Computed values

monoclinic Ga$_{7}$AlN$_{6}$P$_{2}$ (Cm), $\mathrm{Al_{Ga}}^{0}$ (site 6 of 7), 32 atoms per supercell, pure elements as reference
functional: rev-vdW-DF2
remark: doubtful: it includes the strain energy of another functional's geometry
ΔE$_{f}$: -1.4 eV

hexagonal CrIr$_{3}$ intermetallic (P6$_{3}$/mmc)
functional: r²SCAN
density of states within about 0.2 eV of the Fermi energy: 0.662 states/eV per atom
spin polarization around the Fermi energy: 37.91 %
largest atomic spin magnetic moment: 1.976 μB

orthorhombic ordered MnAl$_{2.5}$Ga$_{0.5}$ (Pnnm)
functional: MACE-MPA-0 (machine-learned potential)
enthalpy of formation: -0.2 eV atom⁻¹

monoclinic ordered GaAs$_{0.4}$Sb$_{0.6}$ (Cm), $\mathrm{V_{As}}^{0}$ (site 1 of 2), 30 atoms per supercell, pure elements as reference
functional: vdW-DF3-opt1
remark: doubtful: it includes the strain energy of another functional's geometry
ΔE$_{f}$: 2.7 eV

orthorhombic ZrMoSi$_{4}$C$_{6}$ (Pmm2), $\mathrm{V_{Zr}}^{0}$, 48 atoms per supercell, pure elements as reference
functional: PET-OMAD-S (machine-learned potential)
ΔE$_{f}$: 3.3 eV

Ti3In (Pm-3m), neutral Ti-on-In antisite, 32-atom cell
functional: LDA
density of states within about 0.4 eV of the Fermi energy: 1.381 states/eV per atom

tetragonal La$_{2}$Ni$_{4}$GaSi$_{3}$ (lanthanum nickel gallium silicide) (P$\bar{4}$m2), $\mathrm{V_{Ni}}^{0}$ (site 3 of 3), 30 atoms per supercell, pure elements as reference
functional: PET-OMat-S (machine-learned potential)
ΔE$_{f}$: 1.3 eV

orthorhombic Ni$_{3}$CuAl$_{2}$ intermetallic (Cmmm), (100) surface, film thickness 3.5 Å
functional: r²SCAN
density of states within about 0.2 eV of the Fermi energy: 0.704 states/eV per atom